First-principles data

| formula | symmetry | method | remark | formation energy per atom [eV per atom] |
|---|---|---|---|---|
| AlB₃P₂As₂ | #35 | LAK | - | -0.12 |
| Mg6ZnGa | I4/mmm | DFT-HSE06 | doubtful: it includes the strain energy of another functional's geometry | -0.03 |
| Li₂BaCaAs₂ | #164 | optB88-vdW | - | -1.19 |
| Ag₄SnSb | #123 | OFR2 | - | 0.08 |
| NaPtPS₂O₂ | #46 | WC | - | -1.09 |
| Ca₂Ga₃Zn | #8 | DFT-r2SCAN | - | -0.55 |
| Cs₃Rb₃H₃Br₂Cl | #8 | AM05 | - | -1.16 |
| HfNi₄ | #87 | r2SCAN-L | - | -0.29 |
| Sc₄TiVPd₆ | #12 | PET-OMat-S (machine-learned potential) | - | -0.67 |
| Ge2PtSe3S3 | Cm | DFT (LDA) | doubtful: it includes the strain energy of another functional's geometry | -0.35 |
| NbPd6Sn | P4/mmm | r2SCAN+SOC | - | -0.45 |
| Hf3ScAg4 | I4mm | rev-vdW-DF2 | doubtful: it includes the strain energy of another functional's geometry | -0.19 |
| ZnHfPtPd | #216 | DFT-PBEsol | - | -0.79 |
| MgY₂Ag | #123 | DFT-r2SCAN | - | -0.22 |
| CaPt₅Bi₆ | #155 | DFT-HSE06 | - | -0.23 |
| Hg₂SSe | #115 | vdW-DF2 | - | -0.23 |